Computed values

Within vdW-DF-C09, C2H3P (Cmc21) (at 3 GPa) is found to have a volume of 10 Å³ per atom. Within vdW-DF2, MgPd₆Al (P4/mmm) is found to have an energy of formation of -0.5 eV per atom. Sc₂Fe₂CSn₂ (C2/m) (spins ferromagnetic) was studied in DFT-r2SCAN, where its volume equals 17 Å³ per atom. Within DFT-PBEsol, CrMn₂Co (Fm3̄m) (+2.4% biaxial strain in the (110) plane) (remark: doubtful) is found to have a volume of 12 Å³ per atom. RbY₂TlSe₄ (P6̄m2) was studied in r2SCANh, where its calculated smallest direct gap equals 3.561 eV. Within DFT-HSE06, RbPbBi (P6₃mc) is found to have a calculated band gap of 0.4 eV. Within r2SCAN+SOC, ZrPb (Cmcm) is found to have a density of states within about 0.2 eV of the Fermi level of 0.480 states/eV per atom and a mean Fermi velocity of 2.874 10⁵ m/s. Within DFT-HSE06, AgNi₃Al₄ (P4/mmm) is found to have a volume of 13 Å³ per atom. As₇PS₁₂ (Pm) (on the lattice of Sb7PS12) was studied in HSE06+D3, where its calculated smallest direct gap equals 1.474 eV. Within r2SCAN+D3(BJ), C7H6N2 (P21) (at 1 GPa) is found to have a mean electron mass of 2.62 electron masses. HfMoS2Te2 (P-6m2) was studied in PBEsol+DMFT, where its largest lasting moment of a d shell in the paramagnet equals 0.139 μB, its largest instantaneous moment of a d shell equals 1.789 μB and its mass enhancement of the quasiparticles equals 1.056. C₆H₆N₂O₂Te (P1̄) (-2% biaxial strain in the (001) plane) was studied in DD-r2SCANH, where its calculated smallest direct gap equals 4.142 eV.